DFT results

Q: What does PBEsol ΔSCF on r2SCAN+rVV10 geometries give for a surface Pt atom (bonded to H and 9 Pt; 0.1 Å above the adsorbate-free surface's top heavy atom; one of 3 alike) beside the adsorbed product of the step H2O → OH* + H* (H2O dissociates at a bond to H) on clean (111) surface of platinum (coverage 0.94 per nm²) (remark: the program warned about the relaxation's electronic state; the product may have lower forms)?
A: The core-level Pt 4f7/2 binding energy (from the Fermi level, calibrated to one measured line) is 70.83 eV and the core-level Pt 4f7/2 binding-energy shift (relative to the substrate's own line) is -0.23 eV.